Within r2SCANh, Na2CdS2 (Ibam) is found to have a cell volume per atom of 23.6 Å³/atom.